AlCoRuZr (F-43m) by PBEsol+DMFT -> maximum long-time d-shell magnetic moment in the paramagnetic phase 0.081 Bohr magnetons, largest instantaneous d-shell moment m_inst 1.414 Bohr magnetons, m*/m_band 1.254
PbSrGe2O6 (Fm-3m), [111] axis strained by +1.5%, remaining dimensions unchanged by GGA-PBEsol -> strain energy per atom 2.698 meV per atom, stress along the uniaxial loading direction (positive for tension) 5.404 GPa
LaNaSi2O6 (P4/mmm) by r²SCAN -> calculated band gap Eg 3.99 eV
ZrSi3C2Ge2 (Cm), under 1.5 GPa pressure by r²SCAN -> ρ 4.844 g/cm^3, average nearest-neighbour interatomic distance 2.069 angstrom, avg. 1NN shell distance (Zr site) 2.465 angstrom